Calculated properties

| Crystal | Symmetry | Functional | α$_{c}$ (300 K, MLIP) [ppm/°C] |
|---|---|---|---|
| Ga$_{4}$Ni$_{4}$Nb | P6$_{3}$/mmc, No. 194 | a learned potential, quasi-harmonic to first order, on a structure that the potential relaxed and DFT didn't | 8.4 |